First-principles data

At the r²SCAN+rVV10 level, a surface Hf atom (bonded to 6 O; 0.9 Å below the adsorbate-free surface's top heavy atom) beside intact adsorbed BCl3 on pristine monoclinic HfO$_2$(001) (at a coverage of 0.95/nm²) (remark: the surface is metastable, as it has a lower form; at best metastable, as a reacted form is lower; a bond of the surface opens) shows a smallest bond length d(Hf–O) of 2.01 Å and a longest Hf–O bond length of 2.25 Å.